According to r2SCAN+rVV10, ScTiN<sub>2</sub> in P4/nmm has a modulus of rigidity of 192 GPa and an elastic modulus of 458 GPa.

According to r²SCAN, Zr<sub>5</sub>TaN<sub>5</sub>H<sub>2</sub> in R3m has a modulus of rigidity of 116 GPa and an elastic modulus of 300 GPa.

According to r2SCAN+rVV10, Li<sub>2</sub>GeSe<sub>3</sub> in Cc has a modulus of rigidity of 13 GPa and an elastic modulus of 35 GPa.

At the GGA-PBEsol level, CaCu<sub>5</sub> in P6/mmm shows a modulus of rigidity of 45 GPa and an elastic modulus of 119 GPa.

At the r²SCAN level, Pd2Si in Pnma shows a modulus of rigidity of 47 GPa and an elastic modulus of 130 GPa.

At the r2SCAN+rVV10 level, Li<sub>3</sub>P in Pm-3n shows a modulus of rigidity of 45 GPa and an elastic modulus of 101 GPa.

At the r²SCAN level, Sc<sub>3</sub>Ni<sub>2</sub>AuSiSb<sub>2</sub> in P3m1 shows a modulus of rigidity of 65 GPa and an elastic modulus of 163 GPa.

At the r2SCAN+rVV10 level, Cd4TeSeS2 in I-42m shows a modulus of rigidity of 15 GPa and an elastic modulus of 40 GPa.